{"compound": "monoclinic HfO2", "space_group": "P21/c", "system": "Ti on Hf's site next to Y on Hf's site, in its lowest form at each charge", "method": "DD-r²SCAN", "remark": "the pair may not be bound; the supercell may bias an open shell's anisotropy; not checked against measurements", "∂E^f/∂ε_biax, (001) plane, tensile ε > 0, q = -2, E_F = VBM [meV/%]": -144, "strain sensitivity of the charged-state formation energy at the VBM, q = -2, uniaxial tensile stress along [100], signed per unit tensile strain [meV/%]": -118}
{"compound": "quartz (SiO2)", "space_group": "P3221, #154", "system": "silicon–oxygen divacancy (Vac(Si)–Vac(O)), in its lowest form at each charge", "method": "DFT (r2SCAN)", "remark": "the supercell may bias an open shell's anisotropy; depends on the cell's size; not checked against measurements", "∂E^f/∂ε_biax, (001) plane, tensile ε > 0, q = -1, E_F = VBM [meV/%]": -72, "rate of change of the formation energy with uniaxial-stress tensile strain along [100], q = -1, Fermi energy at the valence band edge, lowest value over orientations [meV/%]": -80, "max ∂E_form/∂ε for [100] uniaxial stress, tension positive, maximum taken over orientations, charge state q = -1, ε_F = VBM [meV/%]": 42}